| Crystal | Space group | Case | Functional | Remark | Result |
|---|---|---|---|---|---|
| Pb2SnBr6 | R-3m, #166 | at a pressure of 4 GPa | r²SCAN+rVV10 | - | lattice parameter along the a axis 4.184 Å; c lattice constant 53.49 Å; crystal density 6.219 g/cm3; average nearest-neighbor distance ⟨dNN⟩ 2.959 Å; shortest Br–neighbor distance in the first coordination shell 2.931 Å; longest Br bond length in the first coordination shell 2.974 Å |
| K4Au4Se3S | Pm, #6 | - | DFT (PBEsol) | - | ΔHf -0.7 eV/atom |
| Fe5Pt | Cmmm | - | DFT-LDA | - | net spin moment 2.2 μB/atom |
| RbK2TlI4 | P2/m, #10 | - | AK13 | doubtful | hole eff. mass (directional harmonic avg.) 2.716 m₀ |
| Mg3BeH4F4 | C2 | - | r2SCAN meta-GGA | - | V/N 18 Å³/atom |
| SrTe (strontium telluride) | P6_3/mmc, #194 | +1.2% uniaxial strain parallel to [11-20] | PET-MAD-S 1.6 (machine-learned potential) | - | strain energy per atom 0.751 meV per atom; stress along the uniaxial loading direction (positive for tension) 0.535 GPa |
| YNi4Si | Cmmm, #65 | - | DFT (PBEsol) | - | λe-ph 0.265; electronic MFP λe (T = 300 K) 8.312 nm |
| In2Ga3P4As | R3m, #160 | - | r²SCAN-L | - | V/N 23 Å³/atom |